Computed values

At the level of a collision-limit estimate on ωB97M-V//PBE0-D3(BJ), the gas-phase reaction Sr(Me-amd)2 → Sr(Me-amd) + Me-amd (Me-amd: N,N'-dimethylacetamidinato) (remark: not checked against measurements) shows a log10 of an upper bound on the high-pressure rate constant in s⁻¹ (200 °C) of -23.7, a log10 of an upper bound on the high-pressure rate constant in s⁻¹ (300 °C) of -15.9 and a log10 of an upper bound on the high-pressure rate constant in s⁻¹ (400 °C) of -10.5.
At the level of a collision-limit estimate on r2SCAN-D4//PBE0-D3(BJ), the gas-phase reaction [In(NMe2)3]2 → 2 In(NMe2)3 (remark: not checked against measurements) shows a log10 of an upper bound on the high-pressure rate constant in s⁻¹ (200 °C) of -1.4, a log10 of an upper bound on the high-pressure rate constant in s⁻¹ (300 °C) of 2.2 and a log10 of an upper bound on the high-pressure rate constant in s⁻¹ (400 °C) of 4.8.
According to a collision-limit estimate on CCSD(T)//PBE0-D3(BJ), the gas-phase reaction Cr(CO)5(NH3) → Cr(CO)5 + NH3 (remark: not checked against measurements; the program warned about an electronic state) has a log10 of an upper bound on the high-pressure rate constant in s⁻¹ (200 °C) of 3.4, a log10 of an upper bound on the high-pressure rate constant in s⁻¹ (300 °C) of 5.8 and a log10 of an upper bound on the high-pressure rate constant in s⁻¹ (400 °C) of 7.5.
According to a collision-limit estimate on CCSD(T)//PBE0-D3(BJ), the gas-phase reaction Hf(tBu)(OMe)3 → Hf(OMe)3 + tBu (remark: not checked against measurements) has a log10 of an upper bound on the high-pressure rate constant in s⁻¹ (200 °C) of -9.9, a log10 of an upper bound on the high-pressure rate constant in s⁻¹ (300 °C) of -4.6 and a log10 of an upper bound on the high-pressure rate constant in s⁻¹ (400 °C) of -0.8.
According to a collision-limit estimate on PBE0-D3(BJ), the gas-phase reaction LaCp2(iPr) → LaCp2 + iPr (remark: not checked against measurements) has a log10 of an upper bound on the high-pressure rate constant in s⁻¹ (200 °C) of -3.4, a log10 of an upper bound on the high-pressure rate constant in s⁻¹ (300 °C) of 0.8 and a log10 of an upper bound on the high-pressure rate constant in s⁻¹ (400 °C) of 3.8.
At the level of a collision-limit estimate on ωB97M(2)//PBE0-D3(BJ), the gas-phase reaction RhCp(CO)(NCMe) → RhCp(CO) + MeCN (NCMe: acetonitrile) (remark: not checked against measurements; a ground state's spin is unsure) shows a log10 of an upper bound on the high-pressure rate constant in s⁻¹ (200 °C) of 2.0.